Calculated properties

At the PBE+D3(BJ) level, Si on the Ga site (next to 1 Ga and 3 Se) in ordered GaSe0.5S0.5 (space group P-6m2) (1-in-16 replacement) shows a substitution energy of 1.7 eV. At the DFT-PBE level, Al on the Si site (next to 3 Co, 1 Ni and 6 Si) in Ni2CoSi6 (space group P-3m1) (1-in-24 replacement) (remark: doubtful: it includes the strain energy of another functional's geometry) shows a substitution energy of -0.3 eV. At the PBE+D3(BJ) level, Zn substituting for Ga in GaIn2P2As (space group P3m1) (1 in 4) shows a substitution energy of 0.9 eV. At the PET-OMAD-S (machine-learned potential) level, Si substituting for Ga in GaAlN2 (space group P3m1) (1 in 9) shows a substitution energy of -1.3 eV. At the DFT-PBE level, Sn substituting for Ga in Al2Ga2SiO8 (space group C2/m) (1 in 4) (remark: doubtful) shows a substitution energy of 3.4 eV. At the r2SCAN+D3(BJ)-ATM level, Ge on the In site in ZnScInO4 (space group R3m) (1-in-4 replacement) (remark: doubtful) shows a substitution energy of 2.4 eV. According to SevenNet-l3i5 (machine-learned potential), Nb on the Ti site (site 3 of 4) in TiSiC2 (space group P3m1) (1-in-12 replacement) has a substitution energy of 0.6 eV. According to PET-OMat-S (machine-learned potential), Br on the Te site (next to 2 Ag and 4 Sc) in Sc2AgNaTe4 (space group P4/mmm) (1-in-16 replacement) has a substitution energy of -0.3 eV.